Crystal, Case, Theory, Remark, ¹⁷O C_Q [MHz]
amorphous indium-zinc oxide (5:1 In:Zn), "O atom (bonded to 4 In; 2.66 Å from the defect) at interstitial H (charge +1; as a hydroxyl; nearest metals In at 2.6 Å, In at 2.7 Å, In at 2.7 Å, In at 2.8 Å and In at 3.0 Å)", LAK on r2SCAN geometries, such values missed their lab check; a learned potential made the glass, -2.46
amorphous In-Ga oxide (In:Ga = 1:2), "O atom (bonded to 1 In and 2 Ga; 3.99 Å from the defect) at interstitial H (charge -1; as H on metal; nearest metals Ga at 1.5 Å, Ga at 2.1 Å, In at 2.8 Å, Ga at 2.8 Å and In at 2.9 Å)", HSE06 on r2SCAN geometries, such values missed their lab check; a learned potential made the glass; usually not the lowest form at this charge, -3.49
InGaZnO4 quenched into the amorphous state at 3 K ps⁻¹, "O atom (bonded to 2 In and 2 Zn; 3.36 Å from the defect) at an O vacancy holding two H (charge +2; as one H on metal and a hydroxyl; the missing O was bonded to 2 In, 1 Ga and 1 Zn; nearest metals Ga at 1.9 Å, Zn at 2.1 Å, In at 2.3 Å, In at 2.5 Å and Zn at 3.3 Å)", HSE06 on r2SCAN geometries, "such values missed their lab check; a learned potential made the glass; the sign means little, as η is near 1", 1.79
a-In–Ga–Zn–O with cation ratio In:Ga:Zn = 1:3:6, "O atom (bonded to 1 Ga and 3 Zn at 1.89 to 2.17 Å), undefected host, quenched structure no. 3", r2SCAN with semicore states, "such values missed their lab check; a learned potential made the glass; the sign means little, as η is near 1", -3.00
a-In–Ga–Zn–O with cation ratio In:Ga:Zn = 1:3:2, "O atom (bonded to 3 In and 1 Zn at 1.97 to 2.26 Å), undefected host, quenched structure no. 4", HSE06 on r2SCAN geometries, such values missed their lab check; a learned potential made the glass, 2.61
a-In–Ga–Zn–O with cation ratio In:Ga:Zn = 2:1:1, "O atom (bonded to 1 In and 2 Ga; 2.74 Å from the defect) at interstitial H (charge -1; as a hydroxyl; nearest metals In at 2.6 Å, In at 2.6 Å, Ga at 2.6 Å, In at 3.0 Å and In at 3.1 Å)", HSE06 on r2SCAN geometries, "such values missed their lab check; a learned potential made the glass; it may ionize in a larger cell; metals trap two of the electrons, and in HSE06 such forms are almost never as stable as charge +1; includes a lasting rearrangement of the glass", 5.32
amorphous gallium-zinc oxide (1:1 Ga:Zn), "O atom (bonded to 1 Ga and 3 Zn; 3.73 Å from the defect) at interstitial H (charge -1; as H on metal; nearest metals Zn at 1.7 Å, Zn at 1.8 Å, Ga at 2.5 Å, Zn at 3.1 Å and Ga at 3.3 Å)", HSE06 on r2SCAN geometries, such values missed their lab check; a learned potential made the glass; usually not the lowest form at this charge, 2.84
amorphous indium-gallium oxide (3:1 In:Ga), "O atom (bonded to 3 In; 2.93 Å from the defect) at an O vacancy holding one H (charge +1; as H on metal; the missing O was bonded to 4 In; nearest metals In at 2.0 Å, In at 2.4 Å, In at 2.5 Å, In at 2.6 Å and In at 3.2 Å)", HSE06 on r2SCAN geometries, such values missed their lab check; a learned potential made the glass, 5.66